Relaxed structures from a DFT study of interstitial He at the C core of the 90° Shockley partial in SiC (F-43m)

They can include metastable forms and reference structures, such as a clean host or a free molecule. Learned potentials proposed many of the starting structures, and made any amorphous part.

The defect in the dipole's cell (C288HeSi288, charge +2), relaxed in r2SCAN:
577
Lattice="15.0888 -15.1411 0.0158 16.9147 15.1411 -0.0209 0 0 12.3218" pbc="T T T"
C 8.443 -7.885 0.015
Si 15.607 -7.254 0.005
C 15.642 -5.363 0.005
C 20.927 -5.38 0.007
Si 22.701 -4.784 0.023
Si 6.602 -4.706 0.01
Si 17.431 -4.734 0.003
C 22.752 -2.901 0.025
C 27.851 -2.917 0.009
C 6.529 -2.807 0.005
C 12.186 -2.824 0.002
C 17.532 -2.845 0
Si 2.882 -2.203 0.009
Si 14.028 -2.202 0.003
C 2.638 -0.31 0.023
C 14.276 -0.315 0.005
Si 0.818 0.326 -0.001
Si 6.045 0.374 0.026
C 16.27 2.212 -0.003
C 27.276 2.155 0.006
Si 18.077 2.844 -0.007
Si 29.048 2.829 -0.007
Si 12.825 2.905 -0.002
C 18.151 4.733 -0.001
C 23.548 4.681 0.025
C 12.863 4.765 0.005
Si 25.352 5.325 0.002
Si 14.63 5.381 0.002
Si 19.95 5.353 0.002
C 9.341 7.245 -0.002
C 14.636 7.256 0.005
C 19.967 7.252 0.001
Si 11.106 7.858 0.02
Si 16.402 7.888 -0.001
Si 21.756 7.882 0.005
C 11.083 9.718 0.048
C 16.367 9.775 -0.004
C 21.733 9.788 -0.005
Si 12.831 10.356 0.006
Si 18.131 10.406 -0.008
C 18.039 12.299 -0.015
Si 14.476 12.906 -0.016
Si 10.932 0.507 0.109
Si 23.545 2.754 0.06
Si 24.523 -2.327 0.175
C 25.059 -0.505 0.62
Si 8.784 0.518 1.197
C 26.596 -0.495 1.322
C 13.059 -12.936 1.545
Si 14.817 -12.293 1.549
C 14.741 -10.405 1.547
C 20.033 -10.366 1.532
Si 16.506 -9.768 1.546
C 11.13 -7.888 1.546
C 16.492 -7.883 1.545
C 21.777 -7.88 1.54
Si 12.929 -7.256 1.547
Si 18.261 -7.248 1.544
C 12.964 -5.353 1.547
C 18.291 -5.368 1.543
C 7.55 -5.302 1.546
Si 20.067 -4.752 1.546
Si 9.365 -4.674 1.511
Si 14.771 -4.732 1.546
C 20.146 -2.869 1.54
C 14.872 -2.837 1.547
C 9.404 -2.735 1.458
Si 11.323 -2.165 1.527
Si 16.692 -2.206 1.539
C 22.167 -0.382 1.488
C 16.925 -0.319 1.525
Si 18.755 0.312 1.497
Si 30.18 0.313 1.511
C 3.265 2.23 1.533
C 13.638 2.224 1.539
C 18.954 2.199 1.526
C 8.446 2.32 1.472
Si 26.271 2.724 1.549
Si 20.793 2.803 1.53
Si 4.981 2.913 1.514
Si 15.424 2.855 1.538
Si 10.202 2.955 1.53
C 15.492 4.738 1.541
C 20.844 4.708 1.54
C 26.245 4.664 1.536
C 10.218 4.796 1.54
Si 6.697 5.41 1.511
Si 11.99 5.387 1.545
Si 17.275 5.37 1.539
C 17.291 7.259 1.54
C 22.667 7.25 1.547
Si 13.75 7.876 1.547
Si 19.072 7.888 1.539
C 13.717 9.75 1.549
C 19.044 9.786 1.535
Si 15.466 10.395 1.537
Si 20.822 10.424 1.534
C 15.378 12.281 1.525
Si 17.116 12.928 1.523
C 16.904 14.821 1.516
Si 11.131 -9.807 1.55
Si 23.548 -7.288 1.551
Si 7.544 -7.24 1.557
C 23.543 -5.444 1.56
Si 25.294 -4.836 1.627
C 3.83 -2.816 1.554
Si 21.923 -2.272 1.554
Si 26.969 -2.331 1.557
Si 5.611 -2.158 1.566
C 5.339 -0.265 1.608
C 11.713 -0.295 1.585
Si 3.473 0.349 1.56
Si 13.489 0.341 1.553
Si 22.653 5.325 1.564
C 11.989 7.245 1.557
C 25.265 -2.996 1.719
C 24.383 2.106 1.653
Si 23.916 0.232 1.875
C 9.086 -0.279 2.929
Si 8.59 -2.122 3.032
C 29.287 -0.337 3.011
Si 21.335 0.269 3.017
Si 27.403 0.264 2.964
Si 7.58 2.96 3.021
C 7.581 4.804 3.047
C 15.721 -12.926 3.088
Si 17.464 -12.279 3.09
C 12.053 -10.423 3.087
C 17.398 -10.4 3.086
Si 13.834 -9.782 3.086
Si 19.149 -9.754 3.081
C 8.442 -7.887 3.094
C 13.824 -7.887 3.085
C 19.133 -7.887 3.083
Si 15.607 -7.256 3.085
Si 20.896 -7.269 3.081
Si 10.236 -7.238 3.084
C 15.644 -5.365 3.084
C 20.904 -5.415 3.085
C 10.255 -5.305 3.073
Si 22.67 -4.843 3.093
Si 6.652 -4.652 3.092
Si 12.079 -4.71 3.086
Si 17.431 -4.735 3.083
C 22.675 -3.018 3.09
C 27.853 -2.903 3.104
C 12.156 -2.805 3.093
C 17.53 -2.848 3.08
C 6.649 -2.675 3.09
Si 2.872 -2.204 3.087
Si 14.018 -2.197 3.088
Si 19.323 -2.224 3.077
C 2.639 -0.309 3.087
C 14.275 -0.309 3.103
C 19.538 -0.335 3.055
Si 0.826 0.326 3.071
Si 16.097 0.327 3.079
Si 10.865 0.361 3.101
C 11.012 2.242 3.064
C 16.276 2.212 3.075
C 21.654 2.156 3.093
C 27.247 2.162 3.062
C 5.829 2.346 3.066
Si 18.083 2.843 3.07
Si 29.035 2.818 3.059
Si 12.791 2.864 3.077
C 12.845 4.739 3.083
C 18.156 4.735 3.076
C 23.544 4.681 3.125
Si 25.351 5.324 3.083
Si 9.344 5.408 3.075
Si 14.62 5.367 3.081
Si 19.955 5.357 3.079
C 14.63 7.246 3.085
C 9.339 7.255 3.083
C 19.977 7.264 3.078
Si 11.109 7.852 3.103
Si 16.398 7.883 3.08
Si 21.771 7.9 3.082
C 11.093 9.701 3.131
C 16.364 9.771 3.077
C 21.764 9.827 3.074
Si 12.83 10.36 3.095
Si 18.127 10.404 3.073
C 18.033 12.296 3.064
Si 14.47 12.916 3.056
Si 5.992 0.506 3.185
Si 23.532 2.757 3.181
Si 24.356 -2.346 3.271
C 23.84 -0.511 3.737
Si 8.129 0.523 4.283
C 22.297 -0.502 4.404
C 26.736 -0.38 4.548
C 13.045 -12.939 4.62
Si 14.81 -12.298 4.625
C 14.737 -10.409 4.627
C 20.033 -10.363 4.629
Si 11.15 -9.784 4.628
Si 16.503 -9.771 4.626
C 11.14 -7.874 4.623
C 16.489 -7.886 4.625
C 21.779 -7.877 4.622
Si 12.935 -7.25 4.624
Si 18.258 -7.252 4.623
Si 23.549 -7.278 4.639
Si 7.543 -7.24 4.635
C 12.969 -5.351 4.622
C 18.286 -5.375 4.624
C 23.546 -5.426 4.646
C 7.55 -5.305 4.632
Si 20.06 -4.765 4.623
Si 9.363 -4.675 4.625
Si 14.773 -4.732 4.623
C 20.132 -2.892 4.621
C 3.817 -2.83 4.622
C 14.876 -2.84 4.623
C 9.4 -2.737 4.626
Si 21.905 -2.328 4.612
Si 26.962 -2.271 4.634
Si 5.587 -2.163 4.626
Si 16.692 -2.206 4.619
C 16.92 -0.319 4.617
Si 3.427 0.347 4.636
Si 13.441 0.346 4.643
Si 18.731 0.317 4.598
Si 30.157 0.31 4.569
C 3.261 2.232 4.618
C 13.63 2.224 4.62
C 18.939 2.205 4.613
C 8.438 2.323 4.558
Si 20.768 2.819 4.615
Si 26.34 2.806 4.632
Si 4.98 2.917 4.622
Si 10.197 2.917 4.598
Si 15.423 2.852 4.616
C 15.491 4.736 4.62
C 20.836 4.72 4.623
C 26.28 4.711 4.619
C 10.215 4.772 4.61
Si 22.644 5.341 4.643
Si 6.699 5.409 4.597
Si 11.986 5.378 4.626
Si 17.275 5.366 4.618
C 11.988 7.239 4.639
C 17.29 7.256 4.619
C 22.663 7.26 4.627
Si 13.75 7.87 4.627
Si 19.071 7.884 4.618
C 13.72 9.742 4.628
C 19.041 9.781 4.612
Si 15.465 10.396 4.615
Si 20.818 10.416 4.613
C 15.376 12.286 4.602
Si 17.115 12.93 4.601
C 16.899 14.823 4.582
Si 25.303 -4.822 4.686
C 25.279 -2.971 4.744
Si 11.292 -2.164 4.65
C 5.204 -0.287 4.674
C 11.57 -0.274 4.69
C 24.556 2.145 4.736
Si 24.988 0.262 4.959
C 7.827 -0.289 5.998
Si 21.495 0.26 6.039
Si 8.324 -2.156 6.106
C 19.617 -0.338 6.098
C 29.371 -0.34 6.126
Si 27.572 0.262 6.08
C 21.677 2.158 6.13
C 5.875 2.259 6.147
Si 7.584 2.947 6.109
C 7.58 4.793 6.131
Si 9.345 5.396 6.15
C 18.039 12.299 6.144
Si 14.475 12.906 6.143
C 15.717 -12.926 6.167
Si 17.46 -12.278 6.17
C 12.057 -10.415 6.169
C 17.398 -10.396 6.167
Si 13.837 -9.777 6.169
Si 19.148 -9.738 6.163
C 8.443 -7.882 6.175
C 13.824 -7.882 6.167
C 19.139 -7.869 6.163
Si 15.607 -7.253 6.166
Si 10.241 -7.246 6.164
Si 20.907 -7.25 6.163
C 15.642 -5.363 6.165
C 20.928 -5.38 6.167
C 10.27 -5.329 6.153
Si 22.702 -4.783 6.184
Si 6.602 -4.706 6.171
Si 12.088 -4.721 6.163
Si 17.43 -4.734 6.163
C 22.753 -2.899 6.186
C 27.851 -2.919 6.168
C 6.529 -2.807 6.166
C 12.186 -2.823 6.163
C 17.531 -2.845 6.16
Si 2.882 -2.203 6.169
Si 14.028 -2.202 6.163
Si 19.331 -2.222 6.151
C 2.638 -0.31 6.182
C 14.276 -0.315 6.165
Si 0.817 0.326 6.157
Si 16.086 0.326 6.152
Si 6.045 0.374 6.187
C 16.27 2.212 6.157
C 27.274 2.158 6.157
C 11.06 2.343 6.154
Si 18.077 2.844 6.153
Si 23.53 2.768 6.213
Si 29.048 2.83 6.151
Si 12.825 2.905 6.159
C 18.151 4.733 6.16
C 23.544 4.69 6.181
C 12.863 4.765 6.166
Si 25.35 5.33 6.16
Si 14.63 5.381 6.163
Si 19.949 5.353 6.163
C 9.341 7.245 6.159
C 14.636 7.256 6.166
C 19.967 7.253 6.162
Si 11.106 7.858 6.181
Si 16.403 7.888 6.16
Si 21.756 7.883 6.165
C 11.083 9.718 6.21
C 16.367 9.775 6.156
C 21.733 9.788 6.156
Si 12.831 10.356 6.166
Si 18.131 10.406 6.153
Si 24.525 -2.318 6.336
Si 10.932 0.507 6.27
C 25.059 -0.491 6.781
Si 8.784 0.518 7.358
C 26.616 -0.497 7.479
C 9.404 -2.735 7.619
C 22.138 -0.391 7.642
C 8.446 2.32 7.633
C 13.063 -12.935 7.703
Si 14.82 -12.292 7.708
C 14.742 -10.405 7.708
C 20.033 -10.365 7.693
Si 11.134 -9.803 7.711
Si 16.506 -9.767 7.707
C 11.131 -7.886 7.707
C 16.492 -7.883 7.705
C 21.778 -7.88 7.7
Si 12.93 -7.255 7.708
Si 23.548 -7.287 7.712
Si 7.544 -7.24 7.718
Si 18.261 -7.249 7.705
C 12.964 -5.352 7.708
C 18.29 -5.369 7.704
C 23.544 -5.443 7.721
C 7.55 -5.302 7.707
Si 20.065 -4.753 7.706
Si 9.365 -4.673 7.672
Si 14.771 -4.732 7.706
C 20.141 -2.871 7.7
C 3.83 -2.816 7.715
C 14.872 -2.837 7.708
Si 21.915 -2.279 7.713
Si 26.971 -2.329 7.715
Si 5.611 -2.158 7.727
Si 11.323 -2.165 7.688
Si 16.692 -2.206 7.699
C 11.714 -0.295 7.746
C 16.923 -0.319 7.685
Si 3.473 0.349 7.72
Si 13.49 0.341 7.714
Si 18.752 0.311 7.657
Si 30.187 0.314 7.667
C 3.265 2.23 7.693
C 13.638 2.224 7.7
C 18.952 2.199 7.687
Si 26.277 2.737 7.697
Si 20.789 2.803 7.69
Si 4.981 2.913 7.675
Si 15.425 2.855 7.7
Si 10.202 2.955 7.691
C 15.492 4.738 7.702
C 20.844 4.708 7.701
C 26.246 4.67 7.696
C 10.218 4.796 7.7
Si 22.653 5.326 7.725
Si 6.697 5.41 7.671
Si 11.991 5.387 7.706
Si 17.275 5.369 7.7
C 11.989 7.246 7.718
C 17.291 7.259 7.701
C 22.666 7.251 7.708
Si 13.75 7.876 7.708
Si 19.072 7.888 7.7
C 13.717 9.751 7.71
C 19.044 9.786 7.696
Si 15.467 10.394 7.697
Si 20.822 10.423 7.695
C 15.379 12.28 7.684
Si 17.117 12.927 7.683
C 16.908 14.821 7.675
Si 25.293 -4.832 7.788
C 5.339 -0.265 7.769
C 24.348 2.127 7.788
C 25.265 -2.99 7.881
Si 23.862 0.232 8.006
C 9.086 -0.279 9.09
Si 27.467 0.253 9.133
He 25.492 0.859 9.139
C 15.721 -12.926 9.248
C 12.058 -10.417 9.247
C 17.398 -10.4 9.247
Si 13.837 -9.778 9.247
Si 19.149 -9.755 9.242
C 13.825 -7.884 9.246
C 19.133 -7.887 9.244
Si 15.608 -7.255 9.246
Si 20.895 -7.27 9.242
Si 10.236 -7.237 9.245
C 15.644 -5.365 9.245
C 20.902 -5.416 9.246
C 10.255 -5.305 9.234
Si 12.079 -4.71 9.247
Si 17.43 -4.736 9.244
C 17.528 -2.848 9.241
Si 2.873 -2.204 9.248
Si 14.018 -2.197 9.249
Si 19.319 -2.226 9.238
Si 8.59 -2.122 9.193
C 2.639 -0.309 9.248
C 19.53 -0.337 9.216
C 29.313 -0.342 9.176
Si 0.828 0.326 9.232
Si 16.098 0.327 9.241
Si 21.324 0.265 9.183
C 11.012 2.242 9.225
C 16.276 2.212 9.237
C 27.274 2.168 9.217
C 5.829 2.346 9.227
Si 18.084 2.842 9.232
Si 29.045 2.827 9.218
Si 12.791 2.864 9.238
Si 7.58 2.96 9.182
C 12.845 4.739 9.244
C 18.156 4.735 9.238
C 7.581 4.804 9.207
Si 25.352 5.322 9.246
Si 9.344 5.408 9.236
Si 14.62 5.367 9.242
Si 19.956 5.356 9.241
C 14.63 7.246 9.246
C 9.339 7.256 9.244
C 19.977 7.263 9.239
Si 16.398 7.883 9.241
Si 21.771 7.899 9.244
C 16.364 9.77 9.237
C 21.764 9.827 9.235
Si 18.127 10.404 9.234
C 18.034 12.296 9.225
Si 14.477 12.91 9.219
Si 17.464 -12.279 9.251
C 8.442 -7.887 9.256
Si 22.669 -4.843 9.253
Si 6.652 -4.652 9.253
C 22.67 -3.019 9.25
C 27.856 -2.901 9.264
C 12.157 -2.805 9.255
C 6.649 -2.675 9.251
C 14.275 -0.309 9.264
Si 10.865 0.361 9.262
Si 5.992 0.506 9.346
C 21.647 2.153 9.254
Si 23.521 2.756 9.336
C 23.544 4.682 9.288
Si 11.11 7.853 9.264
C 11.093 9.703 9.291
Si 12.831 10.361 9.256
Si 24.349 -2.339 9.432
C 23.808 -0.507 9.907
Si 8.129 0.523 10.444
C 22.285 -0.509 10.569
C 26.746 -0.382 10.715
Si 30.167 0.311 10.737
C 8.437 2.323 10.719
C 16.904 14.823 10.745
C 13.048 -12.938 10.783
Si 14.812 -12.297 10.787
C 14.738 -10.408 10.788
C 20.033 -10.363 10.79
Si 11.152 -9.783 10.789
Si 16.504 -9.77 10.787
C 11.141 -7.874 10.784
C 16.489 -7.886 10.787
C 21.779 -7.877 10.783
Si 12.935 -7.25 10.785
Si 18.258 -7.253 10.784
Si 23.548 -7.277 10.799
Si 7.543 -7.241 10.797
C 12.969 -5.351 10.783
C 18.285 -5.376 10.785
C 23.545 -5.426 10.806
C 7.55 -5.306 10.793
Si 20.058 -4.767 10.784
Si 25.302 -4.82 10.845
Si 9.363 -4.675 10.786
Si 14.773 -4.731 10.784
C 20.128 -2.896 10.782
C 3.817 -2.83 10.783
C 14.876 -2.84 10.784
C 9.4 -2.737 10.787
Si 21.898 -2.333 10.774
Si 26.965 -2.271 10.796
Si 5.587 -2.163 10.787
Si 11.292 -2.164 10.812
Si 16.692 -2.206 10.781
C 5.204 -0.287 10.835
C 16.921 -0.319 10.78
Si 3.426 0.347 10.798
Si 13.441 0.346 10.804
Si 18.732 0.315 10.763
C 3.261 2.232 10.779
C 13.63 2.224 10.781
C 18.94 2.204 10.776
Si 20.771 2.817 10.78
Si 26.351 2.804 10.797
Si 4.98 2.917 10.783
Si 10.196 2.917 10.758
Si 15.423 2.851 10.777
C 15.491 4.736 10.781
C 20.837 4.718 10.786
C 26.283 4.709 10.78
C 10.215 4.772 10.771
Si 22.646 5.337 10.808
Si 6.699 5.409 10.758
Si 11.986 5.379 10.786
Si 17.275 5.366 10.779
C 11.988 7.239 10.8
C 17.29 7.256 10.78
C 22.664 7.257 10.79
Si 13.75 7.871 10.788
Si 19.071 7.884 10.78
C 13.72 9.743 10.789
C 19.041 9.781 10.774
Si 15.466 10.395 10.777
Si 20.818 10.416 10.774
C 15.378 12.284 10.765
Si 17.117 12.929 10.763
C 25.279 -2.969 10.902
C 11.57 -0.274 10.851
C 24.561 2.137 10.902
Si 24.978 0.243 11.146
C 7.827 -0.289 12.159
Si 21.504 0.257 12.208
Si 27.574 0.26 12.247
C 15.717 -12.926 12.33
Si 17.46 -12.278 12.332
C 12.057 -10.415 12.331
C 17.398 -10.396 12.328
Si 13.837 -9.778 12.33
Si 19.148 -9.738 12.324
C 13.824 -7.882 12.328
C 19.139 -7.869 12.325
Si 20.907 -7.25 12.324
Si 10.241 -7.247 12.325
C 10.27 -5.33 12.314
Si 12.088 -4.721 12.324
Si 8.324 -2.156 12.266
Si 19.332 -2.222 12.314
C 19.622 -0.339 12.263
C 29.373 -0.341 12.289
Si 16.087 0.325 12.314
C 21.686 2.156 12.295
C 5.875 2.259 12.308
C 11.059 2.343 12.315
Si 7.584 2.947 12.27
C 7.579 4.793 12.292
Si 9.345 5.396 12.31
